Simulation summary

Formula & Case & Method & Remark & Mean bond distance of the stretching bonds [angstrom] \\
\hline
SiO$_2$(101) (α-cristobalite, 4.9 single silanols/nm²) & band of the Si-O stretch of OH bonded to Si (mixed with the bend of OH bonded to Si; motion of the slab's own bonds; the lower in wavenumber of 2 such; one mode per cell) at the reacting site after the step O-H* + Hf(MeCp)2Me(OMe) → O-Hf(MeCp)2Me* + MeOH, slab model with a cell area of 1.6 nm² & rev-vdW-DF2 & the product may have lower forms & 1.636 \\